Within r2SCAN, orthorhombic Mg$_2$Pd$_2$Ga (101) (Immm) is found to have a surface energy σ of 1.15 J/m2. Within r2SCAN, monoclinic HfGe$_2$O$_6$ (C2/c) is found to have a ρ of 5.52 g/cm³, an E$_{hull}$ (compound itself excluded from the hull) of 72 meV per atom and a cohesive energy per atom of 5.87 eV atom⁻¹. Within HSE06, NaPrTe2 (Fd-3m) (remark: 4f levels left out) is found to have a calculated E$_{gap}$ of 1.63 eV. orthorhombic Cu$_2$MgSiSe$_2$S$_2$ (Pmn2$_1$) was studied in r²SCAN+rVV10, where its formation enthalpy equals -0.74 eV atom⁻¹. The (01-11) surface of ZnAl2 (P-3m1) was studied in r2SCAN, where its surface energy σ equals 0.79 J/m2. Within r2SCAN, Zr5RuSb2 (I4/mcm) is found to have a volume of 21.7 Å3/atom. Within r2SCAN, orthorhombic K$_2$SbF$_5$ (Cmcm) is found to have a net magnetization of 0.00 μB per atom. Within r²SCAN+D4, orthorhombic La$_2$Te$_5$ (Cmcm) is found to have a net magnetization of 0.00 μB per atom. Within r2SCAN, tetragonal MgIr$_2$Si (P4/mmm) is found to have a volume of 14.0 Å3/atom. cubic W$_3$Cr (331) (Fm-3m) was studied in r2SCAN, where its electron work function equals 4.51 eV. The (001) surface of TiV2N (P4/nmm) was studied in r2SCAN, where its H$_2$ adsorption energy ΔE$_{ads}$ in the molecular state from r2SCAN equals -0.15 eV. Within r2SCAN, cubic Dy$_2$CdTe$_4$ (Fd-3m) is found to have a bulk modulus K of 45 GPa. tetragonal Y$_4$HfN$_5$ (I4) was studied in r2SCAN, where its shear modulus equals 138 GPa and its E-modulus equals 331 GPa. LuScO2 (R-3m) was studied in r2SCAN, where its elongation of the Wulff polyhedron equals 1.28, its flatness of the Wulff construction equals 1, its percentage area of the main crystallographic form in the equilibrium habit equals 73 %, its weighted surface energy of the Wulff shape equals 1.06 J/m2, its ΔE$_f$ (5 nm particle) equals -2.993 eV atom⁻¹ and its Wadell sphericity of the Wulff polyhedron equals 0.87. Within r2SCAN, orthorhombic Y$_3$Zn$_{11}$ (Immm) is found to have a minimum swap energy ΔE$_{swap}$ over pairs of unlike atoms of 2.16 eV. Within RPBE, triclinic Li$_2$IrO$_3$ (1-10) (P-1) is found to have a *CO adsorption energy ΔE from RPBE of -2.264 eV. Within HSE06, triclinic BiSb$_7$F$_{40}$ (P-1) is found to have a calculated E$_{gap}$ of 4.48 eV. ZnMo2O7 (P21) was studied in r2SCAN, where its formation enthalpy equals -1.97 eV atom⁻¹. orthorhombic TiAl$_2$ (Cmmm) was studied in r2SCAN, where its elongation of the Wulff polyhedron equals 1.06, its flatness of the Wulff construction equals 1.06, its weighted surface energy of the Wulff shape equals 1.678 J/m2, its ΔE$_f$ (5 nm particle) equals -0.251 eV atom⁻¹ and its Wadell sphericity of the Wulff polyhedron equals 0.91. Within r2SCAN, orthorhombic CoTeO$_3$ (001) (Pnma) is found to have a r²SCAN adsorption energy of OH of 0.68 eV, a r²SCAN adsorption energy of OOH of 3.82 eV and an OH adsorption energy minus OOH adsorption energy with the r2SCAN meta-GGA functional of -3.149 eV. Within r2SCAN, the (100) surface of Sc3Ni2 (P4/mbm) (no spin) is found to have a surface energy σ of 1.48 J/m2. Within r²SCAN+U, orthorhombic Ca$_2$VO$_4$ (Pbam) is found to have a bulk modulus K of 144 GPa. Within r2SCAN, orthorhombic Ta$_2$V$_3$Si$_3$ (141) (Ibam) is found to have a surface energy σ of 2.58 J/m2. Within a hydrogen-like model (on r²SCAN+rVV10's band mass), H$_{\mathrm{i}}$ in orthorhombic Ca$_3$PtSb$_2$ (Pnma) (remark: a hydrogen-like estimate) is found to have a min(E$_T$ − E$_V$, E$_C$ − E$_T$) for the deepest defect level of 0.02 eV and an acceptor level above the VBM of 0.02 eV. Within r²SCAN+rVV10, Heusler MgPd$_2$Sb (110) is found to have a surface energy σ of 1.01 J/m2. hexagonal Ta$_2$Cr$_3$Si (11-20) (P6$_3$/mmc) was studied in the study of adsorption in HSE06+D4 (starting from r²SCAN's structures), where its H adsorption energy (HSE06+D4) equals -1.32 eV. orthorhombic YPdGa$_2$ (010) (Cmcm) was studied in r²SCAN+rVV10, where its surface energy σ equals 1.43 J/m2. Within r²SCAN+U, triclinic Sr$_{15}$Ni$_{16}$NbO$_{48}$ (P1) is found to have a formation enthalpy of -1.85 eV atom⁻¹. Within RPBE, hexagonal LiLaAs (10-10) (P-6m2) is found to have a C adsorption energy (RPBE) of 2.79 eV. triclinic V$_2$Si$_4$O$_{11}$ (P-1) was studied in a search for hops corrected in HSE06 (with a learned potential, which alone relaxed some or all structures), where its copper interstitial migration energy along the most favorable pathway (HSE06) equals 1.469 eV. Within an optimally tuned hybrid with spin-orbit coupling, LuYO2(O2) (Cm) is found to have a calculated E$_{gap}$ of 7.11 eV. Within r2SCAN, orthorhombic Ti$_3$NbIr$_2$ (Pmmm) is found to have a formation enthalpy of -0.67 eV atom⁻¹.